Calculated properties

Hf2S3Te (space group P3m1), neutral O interstitial, 24-atom cell by LDA (remark: doubtful: the average over energy may be far from the value at the Fermi level itself, and can even change the other way) => DOS near E_F (about ±0.4 eV) 0.184 states/eV per atom